hafnium aluminum silicide HfAl₂Si (I4/mmm) / r²SCAN / spin polarisation of the current, negative for the minority spin 0.00 % / lowest plasma frequency of any direction 5.02 eV / highest plasma frequency of any direction 5.78 eV / resistivity times mean free path 12.9 10⁻¹⁶ Ω m² / resistivity times mean free path, along the best axis 11.2 10⁻¹⁶ Ω m² / resistivity times mean free path, along the worst axis 14.0 10⁻¹⁶ Ω m²
TmPdSn intermetallic (Pnma), (101) surface plane / r²SCAN / work function 3.5 eV
LaAu3In2 (P63/mmc) / r²SCAN, from the optical spectrum / plasma energy of the free electrons 4.46 eV
Ti2Ag5C (P-3m1) / r²SCAN / formation energy -0.3 eV per atom